Computed values

[LAK on r²SCAN geometries] InGaZnO₄ (amorphous, low density, 5.53 g/cm³), O atom (neighbours Ga at 1.86 Å (which has 5 O), Zn at 2.08 Å (5 O), In at 2.25 Å (5 O); 3.36 Å from the defect) at an O vacancy holding one H (charge -1; as H on metal; the missing O was bonded to 3 In and 1 Ga; nearest metals Zn at 1.4 Å, In at 1.8 Å, In at 2.3 Å, Ga at 3.0 Å and Ga at 3.5 Å) (remark: such values missed their lab check; a learned potential made the glass; metals trap two of the electrons, and in HSE06 such forms are almost never as stable as charge +1; includes a lasting rearrangement of the glass): ¹⁷O quadrupolar coupling constant C_Q = 4.88 MHz, quadrupolar asymmetry = 0.80
[LAK on r²SCAN geometries] amorphous In-Ga-Zn oxide (In:Ga:Zn = 4:2:3), O atom (bonded to 1 In, 2 Ga and 1 Zn; 2.90 Å from the defect) at an O vacancy holding one H (charge -1; as H on metal; the missing O was bonded to 3 In; nearest metals In at 1.7 Å, In at 2.1 Å, In at 2.3 Å, Ga at 3.0 Å and Zn at 3.1 Å) (remark: such values missed their lab check; a learned potential made the glass; it may ionize in a larger cell; metals trap two of the electrons, and in HSE06 such forms are almost never as stable as charge +1): ¹⁷O quadrupolar coupling constant C_Q = 2.98 MHz
[LAK on r²SCAN geometries] gallium zinc oxide (amorphous, 1 Ga per 5 Zn), O atom (bonded to 3 Zn; 3.45 Å from the defect) at an O vacancy (charge 0; the missing O was bonded to 4 Zn; nearest metals Zn at 1.5 Å, Zn at 1.6 Å, Zn at 2.3 Å, Zn at 2.4 Å and Zn at 3.6 Å) (remark: such values missed their lab check; a learned potential made the glass): ¹⁷O quadrupolar coupling constant C_Q = 3.05 MHz
[DFT-r2SCAN] indium gallium oxide (amorphous, 1 In per 1 Ga), O atom (bonded to 1 In and 2 Ga; 3.02 Å from the defect) at interstitial H (charge -1; as H on metal; nearest metals In at 1.7 Å, In at 2.0 Å, Ga at 3.2 Å, Ga at 3.5 Å and In at 3.5 Å) (remark: such values missed their lab check; a learned potential made the glass; usually not the lowest form at this charge; includes a lasting rearrangement of the glass): ¹⁷O quadrupolar coupling constant C_Q = 6.21 MHz, quadrupolar asymmetry = 0.39
[LAK on r²SCAN geometries] amorphous phase of In-Ga-Zn-O with 2:2:1 cation stoichiometry, O atom (bonded to 1 In, 1 Ga and 2 Zn at 1.90 to 2.22 Å), quenched, defect-free, sample ID 7 (remark: such values missed their lab check; a learned potential made the glass): ¹⁷O quadrupolar coupling constant C_Q = 1.13 MHz
[HSE06 on r²SCAN geometries] gallium zinc oxide (amorphous, 1 Ga per 1 Zn), O atom (bonded to 3 Ga; 2.74 Å from the defect) at interstitial H (charge -1; as H on metal; nearest metals Zn at 1.6 Å, Ga at 2.2 Å, Ga at 2.4 Å, Ga at 2.9 Å and Ga at 3.0 Å) (remark: such values missed their lab check; a learned potential made the glass; usually not the lowest form at this charge): ¹⁷O quadrupolar coupling constant C_Q = 5.98 MHz
[LAK on r²SCAN geometries] indium gallium oxide (amorphous, 1 In per 2 Ga), O atom (bonded to 3 Ga; 3.20 Å from the defect) at interstitial H (charge +1; as a hydroxyl; nearest metals Ga at 2.4 Å, Ga at 2.5 Å, In at 2.6 Å, In at 2.9 Å and In at 3.1 Å) (remark: such values missed their lab check; a learned potential made the glass): ¹⁷O quadrupolar coupling constant C_Q = 5.96 MHz
[DFT-r2SCAN] amorphous phase of In-Ga-Zn-O with 2:1:1 cation stoichiometry, O atom (bonded to 3 In and 1 Ga; 2.72 Å from the defect) at an O vacancy (charge 0; the missing O was bonded to 1 In and 2 Ga; nearest metals Ga at 1.6 Å, Ga at 1.6 Å, In at 2.1 Å, Zn at 3.2 Å and In at 3.2 Å) (remark: such values missed their lab check; a learned potential made the glass): ¹⁷O quadrupolar coupling constant C_Q = -2.53 MHz, quadrupolar asymmetry = 0.88